Compound	Space group	Method	Remark	Energy of formation [eV/atom]
Sr₂CaBN₃	P4/mmm	HSE	doubtful: it includes the strain energy of another functional's geometry	-1.0